[MACE-MPA-0 (machine-learned potential)] AuCs2PI6 (space group #123): V/N = 40.2 Å3/atom
[DFT (LDA)] alpha-SnSe (space group #62) (remark: without LO-TO splitting): top zone-centre optical mode = 183 1/cm
[DFT-PBE] Co2RuNb (space group #25), under uniaxial strain of +1% in the [100] direction: electronic DOS in a window of about ±0.4 eV centered on the Fermi energy = 1.056 states/eV per atom, strain energy per atom = 0.684 meV atom⁻¹, σ_uniaxial (tensile > 0) = 1.838 GPa
[DFT-PBE] Al2Ga3InN6 (space group #156), biaxial ε_∥ = +1.2%, (0001) plane: unit cell dimension a = 3.282 angstrom, c = 15.79 angstrom, crystal density = 5.209 g/cc, average nearest-neighbor distance = 1.960 angstrom, shortest center-to-vertex distance in the N coordination polyhedron = 1.901 angstrom, distance from N to its farthest first-shell neighbor = 2.209 angstrom
[DFT-PBE] SnCu2BaSe4 (space group #40), biaxially strained by -2.4% in the (100) plane, cell otherwise fixed: theoretical bandgap energy = 0.49 eV; vs measured: unstrained SnCu2BaSe4 (orthorhombic, Ama2): band gap = 1.72 eV
[DFT-PBEsol] Si2N2O (space group Cmc21), -2.4% biaxial strain in the (001) plane, other dimensions held (remark: doubtful): harmonic average of the effective mass of holes over crystal directions = 2.774 m₀
[rVV10] PbAs2O2Te2 (space group #166): theoretical bandgap energy = 0.50 eV
[DFT-PBE] BaNCSCl (space group #11), under uniaxial strain of -1.5% in the [010] direction: static k value = 8.0
[DFT (r2SCAN)] SrYNi2O5 (space group P4/mmm): net magnetization = 0.33 μB per atom
[MACE-MPA-0 (machine-learned potential)] ordered InP0.6As0.4 (space group #119), under uniaxial strain of -0.5% in the [100] direction: strain energy per atom = 0.155 meV atom⁻¹, σ_uniaxial (tensile > 0) = -0.359 GPa
[DFT-PBE] geikielite (MgTiO3) (space group R-3) (remark: doubtful): electron effective mass = 3.73 m₀
[MACE-MPA-0+D3(BJ) (machine-learned potential)] AlBN2 (space group Amm2), at 6 GPa: V/N = 9.6 Å3/atom